hexagonal AlTi3 [P63/mmc], yttrium substituting for titanium, 1/18 substitution by PET-OMAD-S+D3(BJ) (machine-learned potential) → substitutional energy 1.12 eV
cubic MgO2, iridium substituting for magnesium, 1/8 substitution by r²SCAN → substitutional energy 6.68 eV
boron carbide (B13C2), indium substituting for boron (next to 2 C), 1/26 substitution by SCAN (remark: doubtful: it includes the strain energy of another functional's geometry) → substitutional energy 2.88 eV
tetragonal AgNiCo2 [P4/mmm], palladium substituting for nickel, 1/8 substitution by GGA-PBEsol → substitutional energy -0.05 eV
rhombohedral Ag8LaTe6 [R-3], indium substituting for silver (7-fold site), 1/16 substitution by mBEEF (remark: doubtful: it includes the strain energy of another functional's geometry) → substitutional energy -0.65 eV
trigonal In3Fe2Hf3 [P31m], cadmium substituting for indium, 1/9 substitution by HSE06 → substitutional energy 0.47 eV
rhombohedral AlZnSrBa [R3m], potassium substituting for strontium, 1/7 substitution by r2SCAN+SOC → substitutional energy 0.82 eV
KLi2LuSb2 [P-3m1], Na substituting for Li, 1 in 18 by HSE06 → substitutional energy 0.57 eV
TaWGe [P31m], V substituting for Ta, 1 in 9 by HSE06 → substitutional energy 0.65 eV
zeta-Sn3Cu10 [P63/m], cadmium substituting for tin, 1/6 substitution by r2SCAN+rVV10 (remark: doubtful) → substitutional energy -0.05 eV
Sr5Bi2O2 [P4/mmm], S substituting for O, 1 in 8 by r2SCAN+D3(BJ) → substitutional energy 1.70 eV
ZnGeO3 ilmenite, chromium substituting for zinc, 1/8 substitution by r2SCAN+rVV10 → substitutional energy 0.38 eV